First-principles data

At the PBEsol + Kubo-Greenwood level, random substitution of silicon by phosphorus in TiSi₂ (Fddd) (9% of Si sites, equivalent to 6.2 per 100 total lattice sites, no thermal vibrations, isotropic average) (remark: not checked against measurements; the extrapolation to zero broadening is over 20% unsure) shows a ρ_res of 10.3 uOhm cm and a specific residual resistivity of the defects ρ0/c of 1.7 μΩ cm per % of sites.

At the LDA + Kubo-Greenwood on PBEsol geometries level, random substitution of aluminum by scandium in Al₃Sc (Pm3̄m) (4% of Al sites, equivalent to 2.9 per 100 total lattice sites, no thermal vibrations, isotropic average) (remark: not checked against measurements) shows a ρ_res of 41.2 uOhm cm and a specific residual resistivity of the defects ρ0/c of 14 μΩ cm per % of sites.

At the r²SCAN + Kubo-Greenwood on PBEsol geometries level, Ru lattice sites left vacant at random in Ru₂Al₃ (I4/mmm) (8% of Ru sites, equivalent to 3.0 per 100 total lattice sites, no thermal vibrations, isotropic average) (remark: not checked against measurements) shows a ρ_res of 67.2 uOhm cm and a specific residual resistivity of the defects ρ0/c of 22 μΩ cm per % of sites.

At the LDA + Kubo-Greenwood on PBEsol geometries level, randomly placed interstitial O atoms in Mo (Im-3m) (6.0 per 100 lattice sites, atoms at rest, averaged over directions) (remark: not checked against measurements; not fully relaxed) shows a ρ_res of 42.1 uOhm cm and a specific residual resistivity of the defects ρ0/c of 7.0 μΩ cm per % of sites.

At the PBEsol + Kubo-Greenwood level, Ca lattice sites left vacant at random in Al₄Ca (I4/mmm) (30% of Ca sites, equivalent to 6.0 per 100 total lattice sites, no thermal vibrations, isotropic average) (remark: not checked against measurements; the extrapolation to zero broadening is over 20% unsure; may be somewhat high, as the method gives the perfect crystal a resistivity too; a cell changed shape, which a film might not allow) shows a ρ_res of 17.8 uOhm cm and a specific residual resistivity of the defects ρ0/c of 3.0 μΩ cm per % of sites.

At the PBEsol + Kubo-Greenwood level, randomly placed interstitial B atoms in Ti (P63/mmc) (12.0 per 100 lattice sites, atoms at rest, averaged over directions) (remark: not checked against measurements; the lattice partly rebuilt itself on relaxing; a cell changed shape, which a film might not allow) shows a ρ_res of 165 uOhm cm and a specific residual resistivity of the defects ρ0/c of 14 μΩ cm per % of sites.

According to r²SCAN + Kubo-Greenwood on PBEsol geometries, a-Mo₆₅O₃₅ (melt-quench model, fixed atomic positions) (remark: this method missed its lab check on glasses; a learned potential made the glass) has an electrical resistivity in the T → 0 limit of 223 uOhm cm.

At the r²SCAN + Kubo-Greenwood on PBEsol geometries level, random substitution of silicon by phosphorus in NiSi₂ (Fm3̄m) (9% of Si sites, equivalent to 5.8 per 100 total lattice sites, no thermal vibrations, isotropic average) (remark: not checked against measurements) shows a ρ_res of 30.2 uOhm cm and a specific residual resistivity of the defects ρ0/c of 5.2 μΩ cm per % of sites.

At the LDA + Kubo-Greenwood on PBEsol geometries level, random substitution of tungsten by silicon in W₅Si₃ (I4/mcm) (10% of W sites, equivalent to 6.2 per 100 total lattice sites, no thermal vibrations, isotropic average) (remark: not checked against measurements; spin-orbit coupling, which is left out, would probably raise it) shows a ρ_res of 133 uOhm cm and a specific residual resistivity of the defects ρ0/c of 21 μΩ cm per % of sites.

At the r²SCAN + Kubo-Greenwood on PBEsol geometries level, a-Mo₈₀Al₂₀ (melt-quench model, fixed atomic positions) (remark: this method missed its lab check on glasses; one sample is partly crystalline; not fully relaxed; a learned potential made the glass) shows an electrical resistivity in the T → 0 limit of 130 uOhm cm.

At the r²SCAN + Kubo-Greenwood on PBEsol geometries level, antisite disorder in Mo3Al (Pm-3n) (long-range order parameter 0.00, where 1 is ordered and 0 random, atoms at rest, averaged over directions) (remark: not checked against measurements) shows a ρ_res of 109 uOhm cm.

According to LDA + Kubo-Greenwood on PBEsol geometries, randomly distributed O interstitials in IrSi (Pnma) (6.0 defects per 100 lattice sites, static lattice, directionally averaged) (remark: not checked against measurements; the true value may be far higher, owing to localization; part may come from the host's own distortion) has a ρ_res of 282 uOhm cm and a specific residual resistivity of the defects ρ0/c of 47 μΩ cm per % of sites.